First-principles data

[DFT (PBEsol)] HfWO5 (Pmc21): theoretical widest band gap in the vicinity of the Fermi level = 2.238 eV, theoretical HOMO-LUMO energy gap ΔEHL = 2.238 eV
[DFT-LDA] CdMg3H5F3 (Amm2), neutral hydrogen vacancy (site 2 of 2), 24-atom cell (remark: doubtful: the moment doesn't fit the electron count, so bands are partly filled on this k-mesh): theoretical widest band gap in the vicinity of the Fermi level = 0.786 eV, theoretical HOMO-LUMO energy gap ΔEHL = 0.000 eV